At the DFT (r2SCAN) level, a neutral O interstitial in Ga5AlSb6 (Pmm2) (24-atom cell, from the pure elements) shows a formation energy of -2.13 eV.
At the DFT-PBEsol level, neutral B at an interstitial site (B_i) in ScRh3C (No. 221) (35 atoms per supercell, pure elements as reference) shows a formation energy of 1.82 eV.
According to r2SCAN+rVV10, a neutral Mn-on-Sb antisite (Mn_Sb) in MnSnSb2O8 (No. 65) (24 atoms per supercell, pure elements as reference) (remark: not the ground state) has a formation energy of -1.42 eV.
At the DFT-PBEsol level, a neutral Cd vacancy defect (Vac_Cd) (site 5 of 5) in Mg2Cd5STe6 (No. 8) (28 atoms per supercell, pure elements as reference) (remark: doubtful) shows a formation energy of 2.85 eV.
According to hybrid DFT (HSE06), a neutral Rh-on-Ge antisite (Rh_Ge) in Ba2Rh5Ge4 (No. 69) (33 atoms per supercell, pure elements as reference) (remark: doubtful: it includes the strain energy of another functional's geometry) has a formation energy of 2.03 eV.
According to hybrid DFT (HSE06), a neutral P vacancy (site 3 of 3) in Ga8NP7 (R3) (32-atom cell, from the pure elements) has a formation energy of 1.91 eV.
According to hybrid DFT (HSE06), a neutral Li vacancy defect (Vac_Li) in RbLiCdS2 (No. 119) (25 atoms per supercell, pure elements as reference) (remark: doubtful: it includes the strain energy of another functional's geometry) has a formation energy of 3.63 eV.
At the DFT (r2SCAN) level, a neutral Co vacancy defect (Vac_Co) in TaMnCo2 (No. 225) (32 atoms per supercell, pure elements as reference) shows a formation energy of 2.21 eV.
According to MS0, a neutral Pd-on-Sc antisite (Pd_Sc) in ScPd2Ni (No. 123) (32 atoms per supercell, pure elements as reference) (remark: doubtful: it includes the strain energy of another functional's geometry) has a formation energy of 3.08 eV.
According to r2SCAN+SOC, neutral C at an interstitial site (C_i) in Mg3Y3IrZn2 (No. 157) (27 atoms per supercell, pure elements as reference) (remark: doubtful: it includes the strain energy of another functional's geometry) has a formation energy of 0.11 eV.
According to hybrid DFT (HSE06), a neutral La vacancy (next to 6 Al, 2 Au and 3 La) in La3AuAl3 (C2/m) (42-atom cell, from the pure elements) (remark: doubtful: it includes the strain energy of another functional's geometry) has a formation energy of 1.99 eV.
At the r2SCAN+rVV10 level, neutral N at an interstitial site (N_i) in Mg3Y3IrPt2 (No. 157) (27 atoms per supercell, pure elements as reference) shows a formation energy of -1.47 eV.